VP2O7 (C2), bands: r2scan by constrained RPA (on r2SCAN's bands without spin) → constrained-RPA on-site interaction U for the frontier d manifold 4.1 eV, constrained-RPA Hund's rule coupling in the frontier d manifold 0.43 eV, cRPA U/W ratio of the frontier d bands 6.40, energy needed to transfer an electron from one ion to another, normalized by its orbitals' broadening from hopping 5.31
orthorhombic BaCuO2 (barium cuprate) (Cmcm) by constrained RPA (on PBEsol's bands without spin) → constrained-RPA on-site interaction U for the frontier d manifold 2.7 eV, cRPA U/W ratio of the frontier d bands 2.93, energy needed to transfer an electron from one ion to another, normalized by its orbitals' broadening from hopping 3.94